Simulation summary

compound & case & method & remark & initial-state indium 1s core-electron binding energy minus its mean value in the film without defects [eV] & initial-state contribution to the In 1s binding energy shift, referenced to the same atom with no defect present [eV] \\
\hline
non-crystalline In–Ga–Zn oxide with [In]:[Ga]:[Zn] = 1:1:4 & In atom (neighbours O at 2.11, 2.12, 2.14, 2.18 and 2.24 Å; nearest metal Zn at 3.13 Å; 2.67 Å from the defect) at interstitial H (charge +1; as a hydroxyl; nearest metals Zn at 2.4 Å, Zn at 2.4 Å, Zn at 2.4 Å, Zn at 2.6 Å and In at 2.7 Å) & DFT (r2SCAN) & not checked against measurements; a learned potential made the glass; includes a lasting rearrangement of the glass; without the cell's charged background, about 0.2 eV higher per unit of positive charge; with the core hole its sign may differ & 0.26 & 0.18 \\
amorphous ternary oxide containing indium and gallium in a mole ratio of 1 to 5 & In atom (bonded to 5 O and 1 H; to 6 O without the defect; 2.07 Å from the defect) at an O vacancy holding one H (charge +1; as H on metal; the missing O was bonded to 1 In and 2 Ga; nearest metals Ga at 1.6 Å, In at 2.3 Å, Ga at 2.7 Å, Ga at 2.9 Å and Ga at 3.2 Å) & DFT (r2SCAN) & not checked against measurements; a learned potential made the glass; includes a lasting rearrangement of the glass; without the cell's charged background, about 0.2 eV higher per unit of positive charge; with the core hole its sign may differ & 0.62 & 0.81 \\
amorphous InGaZnO$_4$ (a-InGaZnO$_4$) & In atom (with a share of the trapped electrons; neighbours O at 2.10, 2.28 and 2.30 Å; nearest metal Zn at 2.63 Å; 2.08 Å from the defect) at an O vacancy holding one H (charge -1; as H on metal; the missing O was bonded to 2 In and 2 Zn; nearest metals Zn at 1.8 Å, Zn at 2.0 Å, In at 2.1 Å, In at 2.6 Å and Zn at 3.8 Å) & DFT (r2SCAN) & not checked against measurements; a learned potential made the glass; it may ionize in a larger cell; metals trap two of the electrons, and in HSE06 such forms are almost never as stable as charge +1; without the cell's charged background, about 0.2 eV higher per unit of positive charge; with the core hole its sign may differ & -0.10 & -0.16 \\
non-crystalline In–Ga–Zn oxide with [In]:[Ga]:[Zn] = 10:1:1 & In atom (bonded to 5 O; to 6 O without the defect; 2.47 Å from the defect) at an O vacancy (charge +2; the missing O was bonded to 2 In and 1 Zn; nearest metals Zn at 1.7 Å, In at 2.5 Å, In at 2.6 Å, In at 3.4 Å and In at 3.5 Å) & DFT (r2SCAN) & not checked against measurements; a learned potential made the glass; without the cell's charged background, about 0.2 eV higher per unit of positive charge; with the core hole its sign may differ & 0.33 & 0.28 \\
amorphous ternary oxide containing indium and zinc in a mole ratio of 2 to 1 & In atom (bonded to 6 O; 3.76 Å from the defect) at an O vacancy holding one H (charge -1; as H on metal; the missing O was bonded to 3 In; nearest metals In at 1.7 Å, In at 1.9 Å, In at 2.2 Å, In at 3.3 Å and In at 3.7 Å) & DFT (r2SCAN) & not checked against measurements; a learned potential made the glass; it may ionize in a larger cell; metals trap two of the electrons, and in HSE06 such forms are almost never as stable as charge +1; without the cell's charged background, about 0.2 eV higher per unit of positive charge; with the core hole its sign may differ & 0.54 & 0.08 \\
amorphous In$_2$O$_3$ (a-In$_2$O$_3$) & In atom (bonded to 4 O; 3.99 Å from the defect) at an O vacancy (charge +2; the missing O was bonded to 3 In; nearest metals In at 2.3 Å, In at 2.4 Å, In at 3.3 Å, In at 3.4 Å and In at 4.0 Å) & DFT (r2SCAN) & not checked against measurements; a learned potential made the glass; includes a lasting rearrangement of the glass; without the cell's charged background, about 0.2 eV higher per unit of positive charge; with the core hole its sign may differ & 0.14 & -0.20 \\
amorphous In-Ga oxide (In:Ga = 3:1) & In atom (with a share of the trapped electrons; neighbours O at 2.10, 2.15 and 2.24 Å; nearest metal In at 2.95 Å; 3.26 Å from the defect) at interstitial H (charge -1; as a hydroxyl; nearest metals Ga at 2.3 Å, In at 2.7 Å, In at 2.8 Å, In at 2.9 Å and In at 3.1 Å) & DFT (r2SCAN) & not checked against measurements; a learned potential made the glass; metals trap two of the electrons, and in HSE06 such forms are almost never as stable as charge +1; includes a lasting rearrangement of the glass; without the cell's charged background, about 0.2 eV higher per unit of positive charge; with the core hole its sign may differ & 0.46 & 0.20 \\
amorphous ternary oxide containing indium and zinc in a mole ratio of 1 to 3 & In atom (bonded to 6 O; 3.16 Å from the defect) at an O vacancy with one H 3.5 Å away (charge -1; as H on metal; the missing O was bonded to 1 In and 3 Zn; the metals nearest to the vacant site are Zn at 1.5 Å, Zn at 2.0 Å, Zn at 2.1 Å, In at 2.1 Å and In at 3.5 Å) & DFT (r2SCAN) & not checked against measurements; a learned potential made the glass; it may ionize in a larger cell; metals trap two of the electrons, and in HSE06 such forms are almost never as stable as charge +1; without the cell's charged background, about 0.2 eV higher per unit of positive charge; with the core hole its sign may differ & 0.15 & 0.16 \\
non-crystalline In–Ga–Zn oxide with [In]:[Ga]:[Zn] = 3:2:1 & In atom (with a share of the trapped electrons; neighbours O at 2.14, 2.19, 2.20 and 2.29 Å; nearest metal Ga at 2.58 Å; 1.57 Å from the defect) at an O vacancy (charge 0; the missing O was bonded to 1 In, 2 Ga and 1 Zn; nearest metals In at 1.6 Å, Ga at 1.6 Å, Ga at 2.7 Å, Zn at 3.1 Å and Ga at 3.2 Å) & DFT (r2SCAN) & not checked against measurements; a learned potential made the glass; the structure isn't a minimum in HSE06; with the core hole its sign may differ & 0.12 & 0.15 \\
amorphous ternary oxide containing indium and gallium in a mole ratio of 2 to 1 & In atom (bonded to 6 O; 3.72 Å from the defect) at an O vacancy holding one H (charge +1; as H on metal; the missing O was bonded to 1 In and 2 Ga; nearest metals Ga at 1.9 Å, Ga at 2.5 Å, In at 2.6 Å, In at 2.9 Å and Ga at 3.6 Å) & DFT (r2SCAN) & not checked against measurements; a learned potential made the glass; without the cell's charged background, about 0.2 eV higher per unit of positive charge; with the core hole its sign may differ & 0.74 & 0.16 \\
amorphous In-Zn oxide (In:Zn = 1:1) & In atom (bonded to 5 O; 2.60 Å from the defect) at an O vacancy holding one H (charge +1; as H on metal; the missing O was bonded to 3 In; nearest metals In at 1.9 Å, In at 2.3 Å, In at 2.6 Å, Zn at 3.3 Å and Zn at 3.3 Å) & DFT (r2SCAN) & not checked against measurements; a learned potential made the glass; includes a lasting rearrangement of the glass; without the cell's charged background, about 0.2 eV higher per unit of positive charge; with the core hole its sign may differ & 0.15 & -0.19 \\
non-crystalline In–Ga–Zn oxide with [In]:[Ga]:[Zn] = 2:1:1 & In atom (bonded to 6 O; 2.50 Å from the defect) at interstitial H (charge +1; as a hydroxyl; nearest metals In at 2.5 Å, In at 2.5 Å, Ga at 2.5 Å, Ga at 2.5 Å and In at 2.9 Å) & DFT (r2SCAN) & not checked against measurements; a learned potential made the glass; without the cell's charged background, about 0.2 eV higher per unit of positive charge; with the core hole its sign may differ & 0.04 & 0.16 \\
non-crystalline In–Ga–Zn oxide with [In]:[Ga]:[Zn] = 3:1:1 & In atom (bonded to 6 O; 3.95 Å from the defect) at an O vacancy (charge 0; the missing O was bonded to 2 In and 1 Ga; nearest metals In at 1.4 Å, Ga at 1.8 Å, In at 2.9 Å, In at 3.3 Å and Zn at 3.5 Å) & DFT (r2SCAN) & not checked against measurements; a learned potential made the glass; includes a lasting rearrangement of the glass; with the core hole its sign may differ & 0.44 & -0.01 \\
amorphous In-Ga-Zn oxide (In:Ga:Zn = 4:2:3) & In atom (bonded to 6 O; to 5 O without the defect; 3.67 Å from the defect) at an O vacancy holding two H (charge 0; as two H on metals; the missing O was bonded to 1 In, 1 Ga and 2 Zn; nearest metals Ga at 1.6 Å, Zn at 1.9 Å, In at 2.5 Å, Zn at 2.7 Å and Zn at 3.4 Å) & DFT (r2SCAN) & not checked against measurements; a learned potential made the glass; with the core hole its sign may differ & -0.23 & -0.11 \\
non-crystalline In–Ga–Zn oxide with [In]:[Ga]:[Zn] = 2:1:2 & In atom (neighbours O at 2.07, 2.16, 2.21 and 2.52 Å; H at 1.76 Å; nearest metal Ga at 3.08 Å; 1.76 Å from the defect) at an O vacancy holding one H (charge +1; as H on metal; the missing O was bonded to 2 In and 1 Zn; nearest metals In at 2.1 Å, Zn at 2.5 Å, Zn at 2.6 Å, In at 2.7 Å and Zn at 3.2 Å) & DFT (r2SCAN) & not checked against measurements; a learned potential made the glass; without the cell's charged background, about 0.2 eV higher per unit of positive charge; with the core hole its sign may differ & 0.44 & 0.30 \\
amorphous ternary oxide containing indium and zinc in a mole ratio of 5 to 1 & In atom (bonded to 5 O and 1 H; to 6 O without the defect; 2.13 Å from the defect) at an O vacancy with one H 3.4 Å away (charge -1; as H on metal; the missing O was bonded to 3 In and 1 Zn; the metals nearest to the vacant site are In at 1.7 Å, In at 2.0 Å, In at 2.4 Å, In at 2.5 Å and Zn at 3.7 Å) & DFT (r2SCAN) & not checked against measurements; a learned potential made the glass; the structure isn't a minimum in HSE06; it may ionize in a larger cell; metals trap two of the electrons, and in HSE06 such forms are almost never as stable as charge +1; without the cell's charged background, about 0.2 eV higher per unit of positive charge; with the core hole its sign may differ & 0.47 & 0.41 \\
amorphous In-Ga-Zn oxide (In:Ga:Zn = 2:3:1) & In atom (bonded to 5 O; 3.98 Å from the defect) at an O vacancy holding two H (charge +2; as one H on metal and a hydroxyl; the missing O was bonded to 1 In and 2 Ga; nearest metals Ga at 1.8 Å, In at 2.2 Å, Ga at 2.5 Å, Ga at 3.4 Å and Ga at 3.8 Å) & DFT (r2SCAN) & not checked against measurements; a learned potential made the glass; without the cell's charged background, about 0.2 eV higher per unit of positive charge; with the core hole its sign may differ & -0.46 & -0.05 \\